crystal & symmetry & system & theory & remark & result \\
\hline
SiO$_{2}$(101) (α-cristobalite, single SiOH: 4.9 nm⁻²) & - & surface O atom (bonded to Si, and to Zr of the adsorbate; 0.4 Å below the adsorbate-free surface's top heavy atom) beside the adsorbed product of the step O-H* + Zr(NEtMe)4 → O-Zr(NEtMe)3* + HNEtMe, at a coverage of 0.61/nm² & r2SCAN on r2SCAN+rVV10 geometries & the product may have lower forms & Bader charge of O (ground state) -1.50 e; Bader charge of O (with the core hole, counting its charge) -0.85 e \\
O at the coincidence interface of Mo(110) with O-terminated α-quartz SiO2(0001) & - & Γ = 1/1.19 atoms/nm², 17:6 interface supercell, twisted by 4.7°, SiO$_{2}$ lattice strained -0.9% and -4.3% & DFT-PBEsol & the same calculation in r2SCAN missed its lab check; an idealized interface, with no sites tried inside the SiO2; the partner has distorted; the conductor would break within itself first; the fracture surfaces are metastable; the bare oxygen-rich face may have a lower form & Rice-Wang change in the work of separation per solute atom (negative if embrittling) (solute on the Mo fracture surface) -1.20 eV \\
gas-phase dissociation GeH2MeCl⁺ → GeHMeCl⁺ + H & - & - & ωB97M-V//ωB97X-D3(BJ) & not checked against measurements & dissociation energy at 0 K 0.67 eV \\
H2S adsorbed on bare IrO2(110) & - & coverage 0.83 per nm², intact & r2SCAN+rVV10 & this method missed its lab check; the thin slab distorts; at best metastable, as a reacted form is lower in r2SCAN+rVV10 & adsorption energy (negative if bound) -2.16 eV \\
first transition state in the aqueous cleavage of the Si-Si bond of Si(SiH3)(OH)2-SiH3 (a cluster model of silicon) by HF2⁻ & - & 3 further explicit waters, etchant at 1 mol/L, associative path; at this point: Si-F forms and 2 H transfers & B3LYP-D4/C-PCM & - & Si-Si distance (bond to the leaving group) 2.339 Å; magnitude of the imaginary frequency 100 cm-1; Si-F distance (forming bond) 2.247 Å; angle between the forming bond and the bond to the leaving group 75 degrees \\
HNMe2 adsorbed on AlN(0001), with NH2 on three in four of the top Al atoms and NH3 on the rest & - & 1.00 intact molecules per nm² & r2SCAN+rVV10 & the slab has an unscreened polarization field & shortest hydrogen bond (N-H···N, from the surface's H to the acceptor) 2.27 Å \\
adsorbed layer of atomic carbon on MoSi$_{2}$(110) (tetragonal phase, Mo/Si-terminated) & - & simulation cell of 1.25 nm² in the surface plane & RPBE//rev-vdW-DF2 & not checked against measurements; the surface itself rearranges; lies above a mixture of thinner and denser layers in rev-vdW-DF2 & mean formation energy per adsorbate (5.6 per nm², against CH4(g) and H2(g)) 2.58 eV \\
HfO2 & Pca21 & vacancy of Hf next to a vacancy of O, charge -1, spin 1/2, on the O site with 3 Hf at a mean 2.10 Å, about C1 symmetry, nucleus: O with 3 Hf at 2.03 to 2.14 Å, 2.72 Å from the atom with the most spin & PBEsol on HSE06 geometries & this charge is never the stable one; the electron may be partly the host's own & isotropic ¹⁷O hyperfine coupling a -3.15 MHz; axial ¹⁷O hyperfine coupling b (A∥ = a + 2b) -4.47 MHz; quadrupole coupling eQVzz/h of ¹⁷O 1.91 MHz; net spin on the atom (in its Voronoi cell) 0.027 electrons \\
one Mo atom on free-standing monolayer h-BN with a four-atom hole (one B and its three neighbours) & - & where it lands & r2SCAN+rVV10 & - & Bader charge of Mo 0.57 e; Hirshfeld moment of Mo 1.80 μB; net spin moment 2 μB; shortest Mo-B distance 2.05 Å; shortest Mo-N distance 2.21 Å \\
Ga-Zn-O in the amorphous phase (Ga:Zn at. ratio 1:2) & - & Zn atom (bonded to 4 O at 1.93 to 2.04 Å), quenched sample no. 2, free of defects & r2SCAN with semicore states & such values missed their lab check; a learned potential made the glass & quadrupole coupling C_Q of ⁶⁷Zn -11.3 MHz \\
CH$_{2}$CN* → CHCN* + H* on Mo(110) & - & - & RPBE//rev-vdW-DF2 & - & activation barrier from the adsorbed reactant 0.78 eV \\
CH$_{3}$OH(ads) → CH$_{3}$O(ads) + H(ads) on CoSi$_{2}$(110) with mixed Co/Si termination & - & - & optB88-vdW//rev-vdW-DF2 & the same calculation in rev-vdW-DF2 missed its lab check & activation barrier from the adsorbed reactant 0.48 eV; energy of the transition state relative to the gas-phase reactant -0.24 eV \\
amorphous InGaZnO4 of low density (4.75 g/cm³) & - & O atom (bonded to 2 In, 1 Ga and 1 Zn; 2.59 Å from the defect) at an O vacancy holding one H (charge +1; as H on metal; the missing O was bonded to 2 Ga and 1 Zn; nearest metals Zn at 2.0 Å, Ga at 2.5 Å, Ga at 3.3 Å, In at 3.6 Å and In at 3.7 Å) & HSE06 on r2SCAN geometries & such values missed their lab check; a learned potential made the glass; includes a lasting rearrangement of the glass & quadrupole coupling C_Q of ¹⁷O 4.71 MHz \\
CH$_{3}$NH* dissociation into CH$_{3}$N* and H* on the Si-terminated C49-TiSi$_{2}$(021) surface (a < c < b) & - & - & rev-vdW-DF2 & this method missed its lab check & activation barrier from the adsorbed reactant 1.10 eV \\
peroxide state of self-trapped holes (charge +2) in amorphous In-Ga oxide with cation ratio In:Ga = 3:1 & - & on atoms up to a few Å from a valence-band-edge O atom initially bound to In (2.02 Å), In (2.05 Å) and In (2.10 Å) & DD-PBE0 & a learned potential made the glass; not checked against measurements, and a related check on crystals missed; a single hole may be bound too weakly; one site in one model & effective correlation energy U -0.83 eV \\
4H-SiC(0001), with one OH on each top Si atom & - & reaction O-H* + MoOCl4 → O-MoOCl3* + HCl, 0.98 nm² cell & optB88-vdW//r2SCAN+rVV10 & r2SCAN+rVV10 missed its lab check on barriers; a higher saddle may lie on the way; on the hexagonally stacked one of this polytype's two terraces & transition-state energy (relative to the separated reactants) 0.49 eV \\